Crystal  Space group  System  Theory  ΔE_f [eV]
rutile titanium dioxide  -  neutral Ti vacancy, 24-atom supercell, O-rich conditions  GGA-PBEsol  5.86
copper selenide (Cu₃Se₂)  Cm  neutral Se vacancy, 30-atom supercell, Cu-rich conditions  PET-MAD-S 1.6 (machine-learned potential)  1.72